Crystal & Symmetry & System & Method & Shortest hydrogen-silicon distance [Å] & Shortest hydrogen-molybdenum distance [Å] & Distance between the H atom and the closest Si site of the perfect lattice [Å] & H jump distance [Å] \\
\hline
MoSi2 & I4/mmm & H migration by the interstitial mechanism, at the highest saddle for diffusion within the (001) plane, H next to 2 Si and 1 Mo & r2SCAN meta-GGA & 1.63 & 1.71 & 1.41 & 2.26 \\